Relaxed structures from a DFT study of an O vacancy near the interface of SiO2 on the polar faces of 4H-SiC (model 3)

They can include metastable forms and reference structures, such as a clean host or a free molecule. Learned potentials proposed many of the starting structures, and made any amorphous part.

A periodic cell (C182H16O123Si238), relaxed in HSE06:
559
Lattice="10.6704 11.089 0 -11.524 11.089 0 -0.2774 0.1456 26.3739" pbc="T T T"
C 4.096 4.499 0.624
C 3.268 7.486 0.585
C 3.69 15.596 0.61
C 2.841 18.585 0.593
C -0.976 3.022 0.74
C 5.5 9.65 0.676
C -5.601 9.662 0.684
C -0.411 11.163 0.718
C -3.519 11.901 0.692
C 7.597 11.886 0.677
C -6.513 12.626 0.725
C 4.593 12.627 0.695
C 1.517 13.291 0.743
C -1.41 14.118 0.737
C -4.418 14.862 0.708
C 6.703 14.864 0.681
C 0.029 0.062 0.757
C 1.945 2.191 0.766
C 1.141 5.229 0.756
C -1.811 5.979 0.793
C -4.792 6.724 0.762
C 6.298 6.715 0.775
C 0.32 8.18 0.786
C -2.594 8.992 0.805
C 8.508 8.981 0.814
C -8.696 10.421 0.845
C 2.382 10.425 0.781
C 0.719 16.321 0.752
C -2.239 17.067 0.795
C -0.1 19.269 0.802
Si 3.277 13.852 1.236
Si -2.256 4.254 1.327
Si 2.85 5.748 1.276
Si -3.076 7.219 1.348
Si 5.001 7.948 1.306
Si -6.093 7.955 1.303
Si -6.922 10.895 1.297
Si 4.167 10.892 1.256
Si -1.771 12.368 1.275
Si 9.337 12.362 1.283
Si -4.81 13.128 1.339
Si 6.301 13.126 1.31
Si -7.826 13.847 1.261
Si 0.287 14.6 1.344
Si -2.694 15.343 1.329
Si -5.7 16.081 1.323
Si 5.416 16.083 1.306
Si 2.432 16.84 1.269
Si 0.716 3.506 1.351
Si -0.117 6.467 1.371
Si 2.017 8.671 1.35
Si -0.879 9.463 1.393
Si -3.932 10.196 1.365
Si 7.169 10.188 1.363
Si -0.541 17.554 1.374
Si -3.507 18.3 1.356
Si 1.595 19.756 1.382
Si -1.303 20.542 1.414
Si -9.91 11.64 1.634
Si 1.18 11.643 1.592
C 0.739 3.506 3.24
C -2.25 4.245 3.219
C 2.874 5.739 3.185
C -3.088 7.225 3.232
C -6.095 7.95 3.2
C 5 7.948 3.2
C 2.033 8.677 3.243
C -3.938 10.169 3.239
C 7.16 10.166 3.236
C -6.937 10.894 3.209
C 4.155 10.893 3.179
C -1.803 12.373 3.199
C 9.295 12.371 3.204
C -4.809 13.118 3.219
C 6.293 13.118 3.197
C -7.812 13.857 3.182
C 3.287 13.858 3.161
C 0.311 14.596 3.233
C -2.68 15.334 3.221
C -5.68 16.076 3.209
C 5.426 16.078 3.194
C 2.451 16.827 3.179
C -3.516 18.31 3.238
C -0.106 6.468 3.252
C -0.927 9.437 3.274
C -0.533 17.555 3.256
C 1.606 19.761 3.267
C -1.354 20.521 3.289
C -9.918 11.638 3.423
C 1.178 11.639 3.389
Si 2.449 4.01 3.837
Si -3.527 5.484 3.837
Si 4.572 6.224 3.838
Si -4.381 8.439 3.848
Si 6.714 8.438 3.848
Si 5.864 11.391 3.835
Si -3.093 13.605 3.841
Si 8.005 13.605 3.836
Si -6.099 14.352 3.833
Si 5.002 14.352 3.815
Si 2.024 15.098 3.826
Si -3.959 16.57 3.843
Si 4.151 17.312 3.83
Si 0.303 1.8 3.912
Si -0.54 4.745 3.863
Si 1.602 6.956 3.866
Si -1.378 7.707 3.874
Si -7.361 9.174 3.866
Si 3.733 9.177 3.852
Si 0.761 9.895 3.932
Si -2.224 10.66 3.869
Si 8.872 10.658 3.873
Si -5.23 11.391 3.854
Si -8.188 12.142 3.896
Si 2.907 12.143 3.871
Si -0.123 12.888 3.899
Si -0.968 15.832 3.863
Si 1.177 18.039 3.873
Si -1.806 18.791 3.882
Si 0.334 20.98 3.951
C 2.457 4.006 5.737
C -3.523 5.481 5.732
C 4.581 6.222 5.732
C -4.38 8.432 5.741
C 6.716 8.432 5.74
C 3.734 9.179 5.748
C -5.227 11.385 5.745
C 5.868 11.386 5.731
C -3.091 13.605 5.737
C 8.005 13.605 5.733
C -6.087 14.349 5.728
C 5.011 14.349 5.714
C 2.032 15.094 5.729
C -3.952 16.568 5.736
C 4.156 17.31 5.727
C 0.316 1.792 5.79
C -0.529 4.746 5.755
C 1.607 6.959 5.759
C -1.381 7.702 5.765
C -7.362 9.177 5.759
C 0.757 9.906 5.808
C -2.232 10.652 5.761
C 8.864 10.651 5.764
C -8.199 12.138 5.779
C 2.897 12.138 5.76
C -0.11 12.88 5.779
C -0.957 15.833 5.755
C 1.181 18.044 5.764
C -1.809 18.788 5.771
C 0.33 20.993 5.822
Si 6.292 13.114 6.343
Si 5.436 16.076 6.345
Si 0.753 3.519 6.386
Si -2.237 4.247 6.354
Si 2.882 5.727 6.375
Si -0.099 6.471 6.385
Si -3.092 7.205 6.364
Si -6.086 7.94 6.37
Si 5.008 7.941 6.368
Si 2.037 8.675 6.404
Si -0.956 9.42 6.407
Si -3.943 10.151 6.37
Si 7.151 10.152 6.365
Si -6.928 10.896 6.386
Si 4.167 10.898 6.375
Si -9.917 11.645 6.408
Si 1.181 11.645 6.397
Si -1.813 12.376 6.38
Si 9.282 12.377 6.382
Si -4.804 13.114 6.351
Si -7.787 13.867 6.373
Si 3.311 13.865 6.361
Si 0.328 14.606 6.38
Si -2.664 15.336 6.356
Si -5.663 16.077 6.351
Si 2.458 16.813 6.372
Si -0.525 17.557 6.387
Si -3.521 18.293 6.366
Si 1.611 19.761 6.411
Si -1.385 20.507 6.412
C -2.226 4.249 8.234
C -3.083 7.205 8.247
C -4.803 13.108 8.232
C 6.293 13.107 8.225
C 3.306 13.861 8.243
C -2.653 15.338 8.236
C -5.663 16.076 8.236
C 5.436 16.075 8.23
C -3.511 18.293 8.248
C 0.761 3.515 8.274
C 2.881 5.726 8.264
C -0.089 6.478 8.275
C -6.087 7.935 8.258
C 5.008 7.935 8.256
C 2.035 8.677 8.293
C -0.952 9.421 8.298
C -3.94 10.141 8.257
C 7.155 10.141 8.253
C -6.934 10.892 8.267
C 4.162 10.892 8.257
C -9.919 11.644 8.3
C 1.179 11.644 8.292
C -1.807 12.37 8.255
C 9.289 12.37 8.256
C -7.791 13.862 8.253
C 0.335 14.603 8.269
C 2.456 16.814 8.262
C -0.517 17.566 8.276
C 1.609 19.765 8.299
C -1.38 20.51 8.301
Si -3.941 3.753 8.828
Si -4.368 14.842 8.832
Si 2.041 2.284 8.919
Si -0.951 3.004 8.871
Si 4.152 4.49 8.887
Si 1.18 5.241 8.911
Si -1.797 5.98 8.876
Si -4.788 6.713 8.862
Si 6.308 6.714 8.863
Si 3.306 7.44 8.919
Si 0.33 8.198 8.942
Si -2.653 8.916 8.918
Si -5.651 9.658 8.884
Si 5.444 9.658 8.879
Si -8.638 10.403 8.919
Si 2.458 10.402 8.912
Si -0.534 11.147 8.926
Si 10.562 11.147 8.929
Si -3.514 11.871 8.86
Si 7.581 11.871 8.856
Si -6.52 12.626 8.872
Si 4.576 12.625 8.864
Si 1.614 13.372 8.912
Si -1.376 14.092 8.87
Si 3.726 15.578 8.881
Si 0.754 16.329 8.908
Si -2.224 17.069 8.876
Si 2.881 18.528 8.92
Si -0.097 19.286 8.944
Si -3.081 20.005 8.916
C -0.947 2.991 10.748
C -3.933 3.752 10.69
C -4.777 6.714 10.738
C -3.518 11.856 10.731
C 7.577 11.856 10.726
C 4.568 12.621 10.748
C -1.373 14.079 10.747
C -4.359 14.841 10.693
C -5.204 17.803 10.738
C -0.112 0.065 10.838
C 4.146 4.488 10.778
C 1.178 5.242 10.809
C -1.775 5.983 10.759
C 3.3 7.432 10.829
C -2.64 8.905 10.831
C -5.651 9.65 10.769
C 5.444 9.646 10.764
C -8.637 10.406 10.813
C 2.457 10.404 10.807
C -0.539 11.154 10.836
C -6.528 12.623 10.755
C -9.476 13.378 10.825
C 1.62 13.377 10.82
C 3.719 15.577 10.773
C 0.751 16.33 10.806
C -2.202 17.071 10.758
C 2.874 18.521 10.828
C -3.066 19.992 10.827
C 0.339 8.211 10.862
C -0.087 19.299 10.863
Si -2.214 4.246 11.3
Si -5.221 4.984 11.293
Si -4.8 13.108 11.277
Si 6.296 13.108 11.272
Si -2.64 15.335 11.3
Si -5.647 16.073 11.295
Si 0.74 3.516 11.405
Si -3.071 7.157 11.428
Si -6.071 7.917 11.384
Si 5.025 7.915 11.385
Si -3.94 10.138 11.387
Si 7.156 10.136 11.378
Si -6.919 10.892 11.395
Si 4.174 10.888 11.386
Si -9.915 11.649 11.435
Si 1.182 11.648 11.431
Si -1.855 12.381 11.422
Si 9.24 12.381 11.42
Si 0.314 14.605 11.403
Si -3.498 18.246 11.425
Si 2.874 5.701 11.473
Si -0.083 6.479 11.459
Si -9.044 8.697 11.489
Si 2.053 8.696 11.491
Si -0.946 9.438 11.511
Si -7.761 13.868 11.467
Si 3.336 13.867 11.46
Si 2.447 16.791 11.468
Si -0.511 17.567 11.458
Si -1.373 20.527 11.509
C -2.184 4.257 13.121
C -5.238 4.989 13.106
C -4.803 13.085 13.086
C 6.292 13.084 13.081
C -2.609 15.345 13.12
C -5.661 16.075 13.108
C 0.712 3.521 13.284
C -6.063 7.882 13.256
C 5.033 7.874 13.259
C -3.951 10.112 13.265
C 7.144 10.108 13.251
C -6.894 10.887 13.282
C 4.196 10.879 13.27
C -9.912 11.682 13.317
C 1.185 11.681 13.313
C -1.909 12.393 13.348
C 9.185 12.392 13.344
C 0.286 14.611 13.283
C -3.49 18.194 13.347
C 2.871 5.675 13.432
C -0.054 6.492 13.379
C -3.064 7.106 13.352
C -9.009 8.726 13.424
C 2.088 8.722 13.429
C -7.723 13.872 13.447
C 3.374 13.872 13.439
C 2.441 16.768 13.426
C -0.484 17.579 13.377
C -0.937 9.464 13.471
C -1.365 20.552 13.468
Si 0.241 1.798 13.831
Si -2.813 2.657 13.843
Si 6.748 8.348 13.826
Si -4.35 8.35 13.833
Si -5.185 11.429 13.787
Si 5.903 11.42 13.764
Si -0.183 12.888 13.83
Si -3.236 13.748 13.845
Si 4.21 17.228 13.849
Si -0.578 4.765 13.879
Si -3.557 5.266 13.863
Si 4.641 6.129 13.861
Si -8.158 12.115 13.917
Si 2.939 12.113 13.907
Si -5.867 14.392 13.876
Si 5.227 14.392 13.871
Si -1.007 15.853 13.882
Si -3.981 16.354 13.862
Si 2.392 3.913 14.034
Si 1.66 6.995 14.038
Si -1.378 7.686 14.004
Si -7.233 9.163 13.957
Si 3.865 9.155 13.962
Si -2.313 10.664 13.998
Si 8.781 10.661 13.986
Si 1.967 15.005 14.027
Si 1.228 18.09 14.028
Si -1.806 18.775 14.002
Si -10.286 9.997 14.06
Si 0.812 9.996 14.059
C -3.932 3.732 15.084
C -4.352 14.822 15.086
O 0.09 1.867 15.441
O 6.726 8.234 15.449
O 6.031 11.636 15.379
O -5.027 11.673 15.403
O -0.328 12.961 15.442
O -0.875 4.841 15.51
O 4.872 5.893 15.47
H -1.398 7.657 15.486
O -4.38 8.239 15.456
O -8.1 11.928 15.54
O 3 11.93 15.53
O -1.317 15.919 15.515
O 4.428 17.02 15.458
H -1.828 18.744 15.483
O -6.853 9.138 15.586
O 4.247 9.115 15.592
O -2.621 10.679 15.635
O 8.463 10.669 15.619
O 2.048 3.632 15.664
O 1.8 7.179 15.678
O -10.082 10.248 15.705
O 1.017 10.25 15.703
O 1.63 14.727 15.659
O 1.345 18.293 15.666
H -3.929 3.726 16.168
H -4.347 14.816 16.171
Si 7.115 11.081 16.441
Si 1.01 2.646 16.507
Si -5.533 8.729 16.478
Si 5.573 8.707 16.478
Si -3.958 11.096 16.474
Si 0.596 13.74 16.503
Si -9.129 11.256 16.59
Si 1.974 11.261 16.581
Si -0.567 4.887 17.094
Si 4.757 5.989 17.071
Si -1.005 15.968 17.099
Si 4.282 17.123 17.052
Si 1.902 6.733 17.232
Si 1.436 17.849 17.218
O -4.787 9.933 17.264
O 6.312 9.921 17.26
O -9.824 12.537 17.325
O 1.285 12.542 17.321
O -0.003 3.424 17.497
O 0.626 5.848 17.501
O 3.219 5.854 17.496
O -5.873 7.514 17.487
O 5.266 7.479 17.484
O 7.487 12.258 17.462
O -0.408 14.518 17.502
O 0.162 16.965 17.486
O 2.749 16.966 17.471
O -3.559 12.213 17.557
O -8.392 10.529 17.816
O 2.717 10.537 17.805
O -5.967 15.878 17.795
O 5.063 15.923 17.773
O -1.752 5.508 18.011
O -2.182 16.548 18.053
O 1.854 7.827 18.425
O 1.403 18.931 18.419
Si 7.173 12.737 18.948
O 6.597 14.244 18.977
Si -3.857 12.651 19.068
O -4.389 14.19 19.09
Si -5.717 15.123 19.21
Si 5.293 15.174 19.183
Si -1.468 6.279 19.434
O -0.573 7.647 19.416
Si -8.519 10.523 19.43
Si 2.577 10.535 19.415
Si -1.903 17.328 19.474
O -0.989 18.682 19.457
O -6.982 14.208 19.642
O 4.038 14.257 19.635
Si 0.927 8.208 19.71
O 6.101 11.758 19.68
Si 0.5 19.282 19.73
O -9.933 9.806 19.848
O 1.156 9.823 19.818
O -5.01 11.732 19.751
O 8.561 12.689 19.779
O -7.262 9.618 19.929
O 3.826 9.625 19.915
O -2.499 12.419 19.947
O -2.92 6.7 19.983
O -3.352 17.802 19.981
O -8.467 12.023 20.058
O 2.62 12.028 20.059
O -5.1 5.214 20.299
O -5.488 16.276 20.316
O -0.698 5.185 20.359
O -1.196 16.221 20.438
O 5.851 7.85 20.47
O -5.22 7.863 20.504
Si -4.321 6.548 20.761
Si -7.672 13.252 20.765
Si 3.412 13.263 20.761
Si -4.753 17.643 20.753
Si -6.32 8.923 21.044
Si 4.774 8.926 21.021
O 1.365 7.634 21.171
O 0.955 18.688 21.176
Si 5.849 11.677 21.288
Si -5.276 11.665 21.357
Si 8.614 12.784 21.384
Si -2.422 12.543 21.575
O 5.593 10.142 21.731
O -6.541 12.591 21.717
O 4.588 12.608 21.662
O -8.598 14.154 21.727
O -1.706 3.197 21.812
Si -0.755 4.495 21.816
O -5.526 10.129 21.791
O -1.878 14.028 21.843
O 2.485 14.132 21.756
Si -1.178 15.472 21.868
O 3.818 8.124 22.035
O 9.695 11.775 22.017
O 7.167 12.321 21.972
O 2.782 5.697 22.088
O -7.274 8.121 22.053
O -3.972 12.31 22.066
O 2.412 16.783 22.103
O -3.986 6.351 22.335
Si 2.474 7.275 22.295
O -4.428 17.5 22.333
Si 2.061 18.352 22.308
O 0.686 4.127 22.413
O 0.29 15.299 22.482
Si 2.283 4.25 22.61
Si 1.892 15.349 22.636
O -1.451 5.555 22.794
O -2.038 16.369 22.873
O -2.295 9.682 23.237
O 8.764 9.666 23.272
Si -2.85 6.003 23.417
Si -1.675 11.192 23.357
Si -3.343 17.076 23.437
Si 9.508 11.09 23.459
O 2.041 7.59 23.86
O 1.605 18.682 23.865
O -0.167 11.258 23.999
O -11.218 11.066 24.126
O 2.663 4.189 24.2
O 2.304 15.278 24.214
O -2.785 18.378 24.195
O -2.466 7.312 24.256
Si -3.007 8.798 24.4
Si -3.417 19.822 24.416
O -3.33 4.928 24.498
O 6.502 8.61 24.549
O -4.617 8.742 24.505
O -2.54 11.873 24.541
O 8.601 11.935 24.485
O 4.86 15.237 24.619
O -3.991 16.185 24.588
O -7.128 9.119 24.695
O 4.002 9.072 24.686
O 5.976 11.09 24.675
O -5.222 11.205 24.712
O 6.704 13.525 24.674
O -4.278 13.608 24.678
O -6.331 15.084 24.662
O 4.082 6.361 24.768
O 3.659 17.505 24.774
Si 3.874 4.785 25.124
Si -7.92 7.741 25.059
Si 3.193 7.704 25.051
Si 3.499 15.923 25.119
Si -5.724 9.731 25.2
Si 5.415 9.656 25.201
Si -3.971 12.134 25.221
Si 7.161 12.09 25.2
Si -4.829 14.989 25.239
Si 6.336 14.979 25.202
Si 0.353 11.548 25.512
Si -10.703 11.498 25.582
O 1.364 1.977 25.74
O 1.69 10.59 25.747
O 0.919 13.104 25.716
O -2.511 9.404 25.802
O 8.59 9.382 25.806
O -9.359 10.563 25.81
H -1.215 3.191 26.017
H 0.812 5.364 26.032
H -5.049 6.875 26.042
H -6.784 12.759 26.001
H 4.326 12.766 25.971
H -1.653 14.289 26.014
H 0.386 16.458 26.028
H -2.058 6.143 26.078
H 6.044 6.85 26.056
H 0.036 8.331 26.063
H -2.485 17.232 26.079
H -0.377 19.427 26.079
